Simulation summary

Formula & Space group & Functional & Result \\
\hline
HgCs$_2$GeSe$_4$ & I$\bar{4}$2m, #121 & DFT-PBEsol & Debye temperature Θ$_D$ from the average sound velocity 131.7 K \\
chalcopyrite BeGeN$_2$ & - & DFT-HSE06 & enthalpy of formation -0.68 eV per atom \\